Compound & Case & Functional & Remark & Result \\
\hline
Ge(110) with a monolayer of H (one on each outermost Ge atom) & etch step (*Ge)(*GeH)2GeH + H2O(g) + NH3(g) → (*Ge)(*GeH)2Ge(OH) + H2(g) + NH3(g) (H2O replacing H, with NH3 as the proton's relay), simulation cell of 1.36 nm² & HSE06-D3(BJ)//r2SCAN+rVV10 with a CCSD(T) cluster correction & not checked against measurements & co-adsorption energy of both molecules before reaction (negative if bound) -0.52 eV; reaction energy (from the separated reactants to the separated products) 0.05 eV; reaction energy (from the separated reactants to the adsorbed products, before desorption) -0.25 eV; desorption energy of both gaseous products 0.30 eV \\
α-quartz SiO2(0001) with 9.7 geminal silanols per nm² & etch step (*O)SiCl3 + HCl(g) + H2O(g) → *OH + H2O(g) + SiCl4(g) (HCl breaking the last Si-O back bond, with H2O as the proton's relay; once the site has reacted with 1 HCl), 1.44 nm² cell & HSE06-D3(BJ)//r2SCAN+rVV10 & not checked against measurements; a lower adsorbed state, with the proton already passed, may exist & co-adsorption energy of both molecules before reaction (negative if bound) -0.95 eV \\
slab of Si$_{0.5}$Ge$_{0.5}$(100) with OH and H bonded to the Si and Ge atoms of each dimer, respectively, on alternating sides of the row & etch step (*Ge)(*GeH)(*Si)Si(OH) + H2O(g) + H2O(g) → (*Ge)(*GeH)Si(OH)2 + *SiH + H2O(g) (H2O breaking the Si-Si back bond, with a second H2O as the proton's relay), silicon atom with starting bonds of 1.66 Å to oxygen, 2.36 Å to silicon and 2.40 and 2.47 Å to germanium, losing the 2.36 Å bond, 1.22 nm² simulation cell & r2SCAN+rVV10 & not checked against measurements; one random arrangement of the alloy & co-adsorption energy of both molecules before reaction (negative if bound) -1.37 eV; reaction energy (from the separated reactants to the separated products) -0.59 eV; reaction energy (from the separated reactants to the separated products, at the best site found) -0.70 eV; reaction energy (from the separated reactants to the adsorbed products, before desorption) -1.13 eV; desorption energy of the gaseous product 0.54 eV \\
($\bar{1}$11) surface of hydroxylated monoclinic HfO$_2$, 2.3 bridging and 2.3 terminal OH/nm² & etch step *Hf + *OH + HF(g) + NH3(g) → *Hf-F + H2O(g) + NH3(g) (HF turning OH into H2O, with NH3 as the proton's relay), surface area of 1.31 nm² per cell & r2SCAN+rVV10 & not checked against measurements & co-adsorption energy of both molecules before reaction (negative if bound) -2.09 eV; reaction energy (from the separated reactants to the separated products) -0.56 eV; reaction energy (from the separated reactants to the adsorbed products, before desorption) -2.54 eV; desorption energy of both gaseous products 1.98 eV \\
Si(110) with a monolayer of H (one on each outermost Si atom) & etch step (*Si)(*SiH)2SiH + H2O(g) + H2O(g) → (*Si)(*SiH)2Si(OH) + H2(g) + H2O(g) (H2O replacing H, with a second H2O as the proton's relay), simulation cell of 1.25 nm² & HSE06-D3(BJ)//r2SCAN+rVV10 with a CCSD(T) cluster correction & not checked against measurements & co-adsorption energy of both molecules before reaction (negative if bound) -0.46 eV; reaction energy (from the separated reactants to the separated products) -0.54 eV; reaction energy (from the separated reactants to the adsorbed products, before desorption) -0.83 eV; desorption energy of both gaseous products 0.29 eV \\
(0001)-oriented β-Si$_3$N$_4$ capped with Cl and NH at respective areal densities of 6.0 and 6.0 per nm² & etch step (*N)2(*NH)SiCl + HF(g) + NH3(g) → (*N)2(*NH)SiF + HCl(g) + NH3(g) (HF replacing Cl, with NH3 as the proton's relay), simulation cell of 1.50 nm² & rev-vdW-DF2//r2SCAN+rVV10 & not checked against measurements & co-adsorption energy of both molecules before reaction (negative if bound) -0.93 eV; reaction energy (from the separated reactants to the separated products) -0.54 eV \\